Computed values

| Formula | Space group | Method | Remark | E_mix (ref. HgS and BeS, both F-43m) [meV/atom] |
|---|---|---|---|---|
| BeHgS2 | P-4m2, #115 | PBEsol | doubtful: the cell and its end members may not have kept one structure | 81.63 |